Computed values

Task: estimate the r²SCAN result for interstitial H in a TaN(001)/a-HfO$_{2}$/TaN(001) stack with an excess of 4.8 O per nm² (d = 1.8 Å from the electrode's outermost plane, interface 1, 8.0×10¹³ cm^-2) (remark: one site in one model).
Answer: defect-induced gain in Bader electrons of the electrode -0.40, nearest-neighbor distance of the H atom, to Ta 1.78 Å and Bader partial charge of H -0.47 e

Task: estimate the r²SCAN result for interstitial N in a heterostructure of amorphous Al$_{2}$O$_{3}$ between TiN(001) electrodes (d = 1.7 Å from the electrode's outermost plane, interface 1, 8.6×10¹³ cm^-2) (remark: one site in one model).
Answer: defect-induced gain in Bader electrons of the electrode -1.59, nearest-neighbor distance of the N atom, to Al 1.87 Å and Bader partial charge of N -1.85 e

Q: What does GGA-PBEsol give for interstitial C in a stack of monoclinic ZrO2(010) between TiN(001) electrodes with 5.5 more O per nm² (1.3 Å from the electrode's outer plane at interface 1, 9.2×10¹³ per cm²) (remark: one site in one model)?
A: The defect-induced gain in Bader electrons of the electrode is 1.50 and the Bader partial charge of C is 1.89 e.

Q: What does HSE06 give for N_i in an amorphous-HfO$_{2}$ stack bounded by W(110) electrodes, with 6.2 more O atoms per nm² (d = 1.3 Å from the electrode's outermost plane, interface 1, 8.8×10¹³ cm^-2) (remark: one site in one model)?
A: The defect-induced gain in Bader electrons of the electrode is -1.36 and the Bader partial charge of N is -1.66 e.

Q: What does HSE06 give for Y_Hf in the TiN(001)–m-HfO$_{2}$(010)–TiN(001) capacitor stack (2.8 Å from the outermost electrode plane at interface 1, site bonded to 7 O, 9.4×10¹³ cm⁻²) (remark: one site in one model)?
A: The defect-induced gain in Bader electrons of the electrode is -0.43 and the Bader partial charge of Y is 2.27 e.

Q: What does r²SCAN give for interstitial O in a stack of monoclinic HfO$_{2}$(001) sandwiched between Ti$_{3}$AlC(001) electrodes (d = 2.1 Å from the electrode's outermost plane, interface 2, 7.5×10¹³ cm^-2) (remark: one site in one model)?
A: The defect-induced gain in Bader electrons of the electrode is -0.45, the nearest-neighbor distance of the O atom, to Hf is 2.04 Å and the Bader partial charge of O is -1.36 e.

Q: What does GGA-PBEsol give for interstitial fluorine in a stack of amorphous HfO$_{2}$ sandwiched between Pt(111) electrodes (d = 1.9 Å from the electrode's outermost plane, interface 1, 9.9×10¹³ cm^-2) (remark: one site in one model; only metastable here)?
A: The defect-induced gain in Bader electrons of the electrode is -0.47 and the Bader partial charge of F is -0.75 e.

Task: estimate the GGA-PBEsol result for interstitial O in a stack of amorphous SiO2 between Mo(110) electrodes with 1.8 more O per nm² (1.4 Å from the electrode's outer plane at interface 2, 8.9×10¹³ per cm²) (remark: one site in one model).
Answer: defect-induced gain in Bader electrons of the electrode 0.14 and Bader partial charge of O -1.46 e

Task: estimate the HSE06 result for interstitial Cl in a stack of amorphous Al2O3 between Mo(110) electrodes (2.6 Å from the electrode's outer plane at interface 1, 8.9×10¹³ per cm²) (remark: one site in one model).
Answer: defect-induced gain in Bader electrons of the electrode -0.48 and Bader partial charge of Cl -0.77 e

Q: What does GGA-PBEsol give for an O vacancy in a stack of orthorhombic Hf0.5Zr0.5O2 between W(001) electrodes (1.9 Å from the outermost electrode layer at interface 2, site with 1 W + 2 Zr nearest neighbours, areal density 7.5×10¹³ cm⁻²) (remark: one site in one model)?
A: The defect-induced gain in Bader electrons of the electrode is 0.52.

Task: estimate the LAK result for interstitial boron in a stack of amorphous HfO$_{2}$ sandwiched between Ru(0001) electrodes (d = 1.5 Å from the electrode's outermost plane, interface 1, 10.5×10¹³ cm^-2) (remark: one site in one model).
Answer: defect-induced gain in Bader electrons of the electrode 0.26 and Bader partial charge of B 0.58 e

Q: What does GGA-PBEsol give for interstitial O in a stack of amorphous Al$_{2}$O$_{3}$ between W(110) electrodes with 6.2 more O per nm² (d = 1.4 Å from the electrode's outermost plane, interface 1, 8.8×10¹³ cm^-2) (remark: one site in one model)?
A: The defect-induced gain in Bader electrons of the electrode is -0.99 and the Bader partial charge of O is -1.19 e.

Q: What does r²SCAN give for interstitial O in a heterostructure of amorphous Ta$_{2}$O$_{5}$ between TiN(001) electrodes (d = 1.9 Å from the electrode's outermost plane, interface 1, 8.6×10¹³ cm^-2) (remark: one site in one model; the defect moves or rebonds away from this site)?
A: The defect-induced gain in Bader electrons of the electrode is -0.69, the nearest-neighbor distance of the O atom, to Ta is 1.97 Å and the Bader partial charge of O is -1.24 e.

Task: estimate the r²SCAN result for substitutional F_O in a TiN(111)/o-Hf$_{0.5}$Zr$_{0.5}$O$_{2}$/TiN(111) stack (1.1 Å from the outermost electrode layer at interface 1, site with 3 Ti + 1 Zr nearest neighbours, areal density 6.3×10¹³ cm⁻²) (remark: one site in one model; includes another atom's leaving its site).
Answer: defect-induced gain in Bader electrons of the electrode 1.18, nearest-neighbor distance of the F atom, to Zr 2.15 Å and Bader partial charge of F -0.84 e

Q: What does HSE06 give for interstitial H in a stack of monoclinic HfO2(010) between Mo(110) electrodes with 5.6 more O per nm² (1.6 Å from the electrode's outer plane at interface 1, 9.4×10¹³ per cm²) (remark: one site in one model)?
A: The defect-induced gain in Bader electrons of the electrode is -0.32 and the Bader partial charge of H is -0.50 e.